Calculations on Na3IrNi2O6 in C2/m with r2SCAN yield a largest single-site spin moment (m_max) of 1.560 μ_B.
Calculations on SnVSe₄ in No. 10 with HSE06 yield a largest single-site spin moment (m_max) of 1.600 μ_B.
Calculations on MnV₃P₃ in No. 12 with PBE yield a largest single-site spin moment (m_max) of 1.160 μ_B.
With PBE+U, we obtain for NbGd₃Sb₅ in No. 193 a largest single-site spin moment (m_max) of 6.930 μ_B.